Simulation summary

We ran TASK on an O vacancy in the near-interface region of crystalline monoclinic HfO2(001) on amorphous SiO2 (0.7 Å into the monoclinic HfO2 from interface 1) (remark: one site in one model; the defect moves or rebonds away from this site; its rebonding leaves an atom further out short of a bond; the same calculation in HSE06 missed its lab check) and found that its ε(+2/0) − E_VBM (monoclinic HfO2) is 4.28 eV, its ε(0/-1) − E_VBM (monoclinic HfO2) is 4.71 eV and its ε(-1/-2) − E_VBM (monoclinic HfO2) is 4.82 eV.